Calculated properties

formula & case & functional & remark & result \\
\hline
bare amorphous InGaZnO$_{4}$ substrate & surface Ga atom (bonded to 4 O, and to Cl of the adsorbate; 1.9 Å below the adsorbate-free surface's top heavy atom) beside intact adsorbed BCl3, adsorbate coverage of 0.86 per nm² & PBEsol ΔSCF on r²SCAN+rVV10 geometries & its lab check passed, but had no case like this; one small patch, and a learned potential made the glass; partly dissociated, with a bond stretched by over 18%; at best metastable, as a reacted form is lower & ΔE$_{B}$(Ga 2p3/2) relative to the substrate line 0.58 eV \\
amorphous SiO$_{2}$ with 4.1 OH/nm² & reaction O-H* + HfCp2Cl2 → O-Hf(C5H5)Cl2* + CpH (HfCp2Cl2 = dichlorobis(cyclopentadienyl)hafnium) at a full inhibitor layer of bis(dimethylamino)dimethylsilane (bound by SiMe2(NMe2)2 + H* → SiC4H12N* + C2H7N; 2.1 per nm²), A = 1.45 nm², P = 10 Pa & transition-state theory on HSE06-D3(BJ)//r²SCAN+rVV10 & not checked against measurements; one patch of a glass that a learned potential made; the slab has a lower form; with estimated vibrations & lg(r$_{net}$ / s⁻¹) per site, competing pathways excluded, T = 150 °C -22.9; lg(r$_{net}$ / s⁻¹) per site, competing pathways excluded, T = 250 °C -19.1; lg(r$_{net}$ / s⁻¹) per site, competing pathways excluded, T = 350 °C -16.6 \\